Calculated properties

crystal & symmetry & system & functional & calculated band gap [eV] \\
\hline
Sn$_{2}$Ge$_{2}$SSe$_{3}$ & R3m & +1.5% uniaxial strain along [11-20] & r2SCAN & 0.2 \\